First-principles data

Pr2AlRhO6 in R-3 was studied in r2SCAN (remark: 4f moments left out), where its magnetic moment equals 0.00 μB/atom.

triclinic Fe4Cs13O17 in No. 1 was studied in r2SCAN+U (remark: the magnetic order is undecided), where its magnetic moment equals 0.32 μB/atom.

trigonal HfP2O6F2 in No. 164 was studied in r2SCAN+D4, where its volume equals 13.6 Å³/atom.

orthorhombic GeO2 in No. 22 was studied in PBE, where its formation energy equals -1.48 eV/atom. Experimentally, GeO2 (phase not stated) has a formation enthalpy of -558 kJ/mol (298 K).

triclinic (C2H3N3)2(I2) in No. 2 was studied in r2SCAN+D4, where its magnetic moment equals 0.00 μB/atom.

monoclinic Y3LaS6 in No. 11 was studied in r2SCAN, where its calculated band gap equals 1.42 eV.

Within HSE06, rhombohedral Cu3K3P2 in No. 166 is found to have a calculated least direct gap of 2.07 eV, a density of 3.22 g/cm³ and an energy above competing phases of -69 meV/atom.

Within r2SCAN+U, tetragonal AuFeRb2F6 in No. 87 is found to have a largest atomic moment of 4.03 μB, a magnetisation of 0.00 T and a lead of parallel spins over the best other order of -9 meV per magnetic atom.